DFT results

| formula | symmetry | system | theory | remark | result |
|---|---|---|---|---|---|
| MoO2(acac)2 adsorbed on Mo(321) | - | acac: acetylacetonate | optB88-vdW//rev-vdW-DF2 | the same calculation in rev-vdW-DF2 missed its lab check on binding energies; some starts fell apart, so it may be short-lived | harmonic free energy of adsorption at 10 Pa and 200 °C -4.94 eV; harmonic free energy of adsorption at 10 Pa and 300 °C -4.58 eV; harmonic free energy of adsorption at 10 Pa and 400 °C -4.22 eV |
| Ru(0001) surface with a 1/4 ML p(2×2) oxygen adlayer in hcp hollow sites | - | Si atom (in C6H14NSi; bonded to N, and to O and 2 Ru of the surface) of reacted SiH3(NiPr2) (split into C6H14NSi (on O and Ru) and 3 × H (on Ru)), surface coverage 0.99 nm⁻² | PBEsol ΔSCF on r²SCAN+rVV10 geometries | not checked against measurements; other products may be lower | Si 2p3/2 core-electron binding energy shift (ΔCEBE) relative to Si attached to 3 H and N in an isolated SiH3(NiPr2) molecule, once the adsorbate-free surface's work function is added -1.06 eV |
| SiMe3(OMe) adsorbed on bare RuAl(110) | - | coverage 1.00 per nm², intact | rev-vdW-DF2 | the same calculation in r2SCAN+rVV10 missed its lab check; at best metastable, as a reacted form is lower in r2SCAN+rVV10 | adsorption energy E_ads (negative = exothermic) -0.85 eV |
| hexagonal Ti2AlN | No. 194 | Cu_Ti defect | RPBE on r²SCAN geometries | not checked against measurements | solution energy of Cu relative to bulk Cu and bulk Ti 2.74 eV |
| a-Al2O3 with a surface OH coverage of 7.2 per nm² | - | reaction OH* + nPrCOOH → C4H7O2* + H2O (nPrCOOH = butanoic acid), simulation cell cross-section 1.11 nm² | ωB97M-V//r²SCAN+rVV10 | not checked against measurements; one patch of a glass that a learned potential made; other bonds change too; the slab has a lower form | reaction energy from the separated reactants to the separated products -0.82 eV; desorption energy of the gaseous by-product 0.25 eV |
| wurtzite gallium nitride | - | Vac_Ga-H_i complex, overall spin moment 1 μB when the defect charge is +1, 2 μB when it is 0 | DD-r²SCAN | the spin is unsure; may be a broken-symmetry spin state; such values missed their lab check | emission FWHM at 0 K for electron capture in charge state +1 0.31 eV |
| aqueous [CrF5(H2O)]²⁻ | - | octahedral, quartet | ωB97M-V/SMD//B3LYP-D4 with no outer waters | - | lowest Cr–F WBI 0.40; highest chromium–fluorine Wiberg bond order 0.45; Wiberg bond index (WBI) of the Cr–water bond 0.23 |
| monoclinic ZrO2 | P21/c | C on O's site next to a vacancy of O, charge +1, spin 1/2, on the O site with 4 Zr at a mean 2.21 Å and the O site with 3 Zr at a mean 2.09 Å, about C1 symmetry, nucleus: Zr with 6 O at 2.07 to 2.24 Å and 1 C at 2.38 Å, 2.38 Å from the atom with the most spin | r²SCAN on HSE06 geometries | this charge is never the stable one; the isotropic part is numerically unsure by about 3 MHz; the isotropic part lacks core polarization; in a test radical the isotropic part was over 25% off the all-electron value | a_iso(⁹¹Zr) -50.0 MHz |
| scission of Ti(CH3)Cl3* into Ti(CH3)Cl2* and Cl* on γ-TiAl(110) terminated by Al | - | - | rev-vdW-DF2 | - | Ti–Cl distance in the transition state, breaking bond 4.17 Å; imaginary frequency of the transition state (magnitude, rigid slab) 44 cm^-1; net Bader charge of the adsorbate at the transition state -1.80 e; ZPVE correction to the forward barrier height -0.03 eV |
| reaction cyclo[CH(O)CHCHCHCH]* → (Cp)* + O* on Rh(111) precovered with 9.9 O per nm² | - | cell cross-section 1.01 nm^2 | rev-vdW-DF2 | not checked against measurements; the layer rearranges into a higher form than its reference, and a lower one may exist; the search may have missed a lower arrangement of the layer | ΔrE for separately adsorbed species -0.22 eV |
| Si(100)-(2×1) surface with one OH and one H per dimer and all OH groups aligned on one side of the row | - | reaction OH* + BuSH → SBu* + H2O (BuSH = butanethiol), simulation cell cross-section 1.18 nm² | r²SCAN+rVV10 | - | H–O separation at the saddle point for the bond that forms 1.01 Å; Si–S separation at the saddle point for the bond that forms 2.62 Å; dTS(S–H) of the bond cleaved in the reaction 2.05 Å; dTS(Si–O) of the bond cleaved in the reaction 1.86 Å; minimum possible magnitude of the transition state's imaginary frequency 80 cm^-1; zero-point correction to the TS energy referenced to the separated reactants 0.07 eV |
| H at an interstitial site in amorphous Ga-Zn oxide (Ga:Zn = 5:1 at. ratio) | - | Fermi energy at EC, chemical potential set by ½H2 | HISS | a learned potential made the glass; the activation energy is too high, to judge by measurements | σ(E_f,min + Em,LR) over samples, q = +1 0.14 eV |
| amorphous Si3N4 film surface with NH2 and NH site densities of 4.3 and 4.3 nm⁻², respectively | - | reaction NH2* + Hthd → thd* + NH3 (Hthd = 2,2,6,6-tetramethyl-3,5-heptanedione (enol)), at a gas pressure of 10 Pa, in a 2.33 nm² simulation cell | transition-state theory on HSE06-D3(BJ)//r²SCAN+rVV10 | r2SCAN+rVV10 missed its lab check on sticking probabilities; a higher saddle may lie on the way; an upper limit; its edge-sharing tetrahedra may be unusually reactive; one patch of a glass that a learned potential made; the slab has a lower form | Arrhenius parameter Ea for the rate constant from the adsorbed state at 250 °C 1.01 eV; decadic logarithm of the rate coefficient in s⁻¹ for reaction out of the adsorbed state at 250 °C 2.0; decadic logarithm of the reaction probability per incident molecule at 250 °C -8.7 |
| layer of P adatoms on the (0001) surface of Co | - | cell cross-section 0.85 nm^2 | rev-vdW-DF2 | not checked against measurements | average formation energy per adsorbed species at 14.1 per square nanometre, relative to PH3 and H2 in the gas phase -1.14 eV; average formation energy per adsorbed species at 16.5 per square nanometre, relative to PH3 and H2 in the gas phase -0.98 eV; average formation energy per adsorbed species at 18.8 per square nanometre, relative to PH3 and H2 in the gas phase -0.87 eV |
| initially bare InP(110), after adsorbing 0.7 HF per nm² | - | 1.47 nm² cell | r²SCAN+rVV10 | this method missed its lab check on level shifts | vacuum level shift relative to the unmodified surface, referenced to the electrostatic potential deep in the slab 0.26 eV |
| rhombohedral zirconium dibromide | No. 148 | - | optB88-vdW//rev-vdW-DF2 | has imaginary modes; open d shells are described poorly without a U; only collinear orders in a small cell were searched | total magnetic moment per formula unit 0.33 Bohr magnetons; maximum local moment m_max 0.30 Bohr magnetons |